DFT results

CuNi2Te2 (Pmm2) was studied in r²SCAN+rVV10, where its bulk modulus equals 93 GPa.